Crystal; Case; Theory; Remark; Result
atomic C adsorbed on Si-terminated C49-TiSi2(021) (axes a < c < b); -; rev-vdW-DF2; this method missed its lab check; E_f (vs. CH₄(g), H₂(g)) 1.26 eV
zincite (ZnO); complex of a fluorine-on-oxygen substitution and a copper-on-zinc substitution (FO–CuZn), charge +1, spin 1/2, about Cs symmetry, nucleus: Cu with 3 O at 1.87 to 1.90 Å, part of the defect and with the most spin; DFT-HSE06; "transition-metal guests' couplings missed their lab check; the orbital term is left out, and may be large"; b(⁶³Cu) in A∥ = a + 2b -281 MHz
reaction CH₂CH(a) → C₂H₂(a) + H(a) on RhSi(011) in the MnP structure with Si termination (axes b < a < c); -; harmonic transition-state theory on r2SCAN+rVV10//rev-vdW-DF2; the same calculation in rev-vdW-DF2 missed its lab check on barriers; "log10(kf/s⁻¹) at 200 °C 1.5; log10(kf/s⁻¹) at 300 °C 3.2; log10(kf/s⁻¹) at 400 °C 4.5; log10 kb (s⁻¹ per site, unit coverages) at 300 °C 3.8"
2H-MoSe₂; zirconium-on-molybdenum substitution (ZrMo); r2SCAN+rVV10 with HSE06 band edges; such peaks were too low in GaN; peak emission energy Eem for hole capture at charge -2 (if radiative) 0.70 eV